At the DFT (r2SCAN) level, an O atom (neighbours Ga at 1.85 Å (which has 5 O), Ga at 1.87 Å (4 O), Ga at 2.02 Å (5 O); 1.45 Å from the defect) at an O vacancy (charge +2; the missing O was bonded to 3 Ga; nearest metals Ga at 1.8 Å, Ga at 2.0 Å, Ga at 2.4 Å, Ga at 3.2 Å and Ga at 3.2 Å) in amorphous GaZnO_x (Ga/Zn = 5/1) (remark: such values missed their lab check; a learned potential made the glass) shows an oxygen-17 quadrupolar coupling C_Q of 5.90 MHz and a quadrupolar asymmetry parameter ηQ of 0.17.